| Compound | Theory | Remark | Result |
|---|---|---|---|
| PbTiO3/PbHfO3 on PrScO3(001) | a dielectric-dependent hybrid + spin-orbit coupling | this method failed a lab check: barrier for electrons | electron barrier from PbTiO3 into PbHfO3 0.861 eV |
| AlxGa1−xAs (x = 0.25)/GaAs1−xPx (x = 0.375) on GaAs(001) | HSE06 + spin-orbit coupling | - | electron barrier from Al0.25Ga0.75As into GaAs0.625P0.375 0.022 eV; hole barrier from Al0.25Ga0.75As into GaAs0.625P0.375 -0.040 eV; computed band gap E_g of Al0.25Ga0.75As 1.623 eV; computed band gap E_g of GaAs0.625P0.375 1.605 eV |
| β-Ga2O3/β-Al1.25In0.5Ga0.25O3 on β-Ga2O3(−201) | a dielectric-dependent hybrid + spin-orbit coupling | - | electron barrier from β-Ga2O3 into β-Al1.25In0.5Ga0.25O3 0.624 eV; computed band gap E_g of β-Ga2O3 5.050 eV; computed band gap E_g of β-Al1.25In0.5Ga0.25O3 5.586 eV |
| Al0.3125Ga0.6875As/GaAs0.9375Sb0.0625 on GaAs(001) | HSE06 + spin-orbit coupling | - | electron barrier from Al0.3125Ga0.6875As into GaAs0.9375Sb0.0625 -0.293 eV; hole barrier from Al0.3125Ga0.6875As into GaAs0.9375Sb0.0625 -0.292 eV; computed band gap E_g of Al0.3125Ga0.6875As 1.718 eV; computed band gap E_g of GaAs0.9375Sb0.0625 1.133 eV |